{"compound": "ScAl7N8", "space_group": "Cm", "system": "Sr on Al's site, an ordered alloy, on the 2a site with 4 N neighbours at a mean 1.91 Å", "method": "DFT-HSE06", "remark": "not checked against measurements", "emission bandwidth at 300 K for electron capture by a center of charge 0 [eV]": 0.58}
{"compound": "antipolar orthorhombic Pbca HfO2 with a lanthanum cation fraction of 6.25% and a compensating oxygen-vacancy concentration of 1.56% of O sites", "system": "film constrained in plane to the (111) net of the polar phase, biaxially strained by -2%, own lowest-energy orientation, alloy modeled by one Hf30La2O63 SQS", "method": "HSE06 on r2SCAN+rVV10 geometries", "remark": "not checked against measurements", "calculated electronic band gap (counting any defect levels) [eV]": 5.0}
{"compound": "oxidation of the Si–Ge bond in the SiGe cluster model Si(GeH3)(OH)2-GeH3 by HO2⁻ in water", "system": "stepwise oxidative pathway, 1 M etchant, 2 added explicit waters", "method": "ωB97M-V/C-PCM//B3LYP-D4", "remark": "this method missed its lab check; rough, as its top isn't a saddle; ωB97M-V's barriers for Ge and SiGe are far above those from measured etch rates", "activation free energy at 25 °C (largest rise from the reactants or any earlier minimum) [kJ mol⁻¹]": 42.8, "log10 of the Eyring rate constant per bond (s⁻¹) at 25 °C and 1 M etchant": 5.3}
{"compound": "bare θ-TaN(0001), ending in Ta", "system": "surface Ta atom (bonded to 3 N, and to 2 F of the adsorbate; 0.1 Å above the adsorbate-free surface's top heavy atom) beside reacted MoF6 (split into F4Mo (on Ta) and 2 × F (on Ta)), surface concentration Γ = 1.12 nm⁻²", "method": "RPBE ΔSCF on r2SCAN+rVV10 geometries", "remark": "its lab check passed, but had no case like this; the surface is metastable, as it has a lower form; other products may be lower", "XPS chemical shift of Ta 4f7/2 from the substrate component [eV]": -0.16}
{"compound": "GaP", "space_group": "F-43m", "system": "Ni interstitial at the P-core Lomer dislocation, Burgers vector 1/2⟨110⟩, line along ⟨110⟩, glide plane (001), core structure: 5/7 ring, one defect per 15.4 Å of line", "method": "HSE06 on r2SCAN geometries", "remark": "the same calculation in r2SCAN missed its lab check in Si; the crystal between the cell's cores is strongly sheared", "binding energy to the dislocation (positive = attractive) at a Fermi level 0.37 eV above the VBM [eV]": 0.22, "binding energy to the dislocation (positive = attractive) at a Fermi level 1.59 eV above the VBM [eV]": 1.01}
{"compound": "C segregant at the Σ11 (113)[1-10] STGB in fcc Ag", "system": "1 solute atom per 0.70 nm²", "method": "DFT-PBEsol", "remark": "only its sign in r2SCAN was checked against measurements", "effect of solute on work of separation, per solute atom, Rice-Wang (positive = cohesion-enhancing, negative = embrittling), ground-state solute site on either fracture surface [eV]": -0.01}
{"compound": "gas-phase oxidative addition of PH3 at Pt(CH3)2(cod) to form PtH(CH3)2(PH2)(cod)", "system": "cod: 1,5-cyclooctadiene", "method": "transition-state theory with Eckart tunneling on PW6B95-D3(BJ)//ωB97X-D3(BJ)", "remark": "the same calculation in ωB97M-V missed its lab check on rates; may be far slower at low pressure", "log10 rate constant (cm3 molecule-1 s-1, 100 °C, high-P limit)": -27.9, "log10 rate constant (cm3 molecule-1 s-1, 200 °C, high-P limit)": -25.0, "log10 rate constant (cm3 molecule-1 s-1, 300 °C, high-P limit)": -23.1, "log10 rate constant (cm3 molecule-1 s-1, 400 °C, high-P limit)": -21.8}
{"compound": "HfO2", "space_group": "Pca21", "system": "Si on Hf's site next to interstitial O, charge +1, spin 1/2, about C1 symmetry, nucleus: Si with 6 O at 1.72 to 1.89 Å, part of the defect, 1.81 Å from the atom with the most spin", "method": "DFT-HSE06", "remark": "the electron may be partly the host's own", "∫(ρ↑ − ρ↓) dV over the atom's Voronoi cell [electrons]": -0.006, "atomic s spin population ρs (PAW sphere) [electrons]": -0.002, "net p-electron spin within the atom's projector augmented-wave sphere [electrons]": -0.004, "d-projected spin magnetization within the atom's PAW sphere [electrons]": -0.001}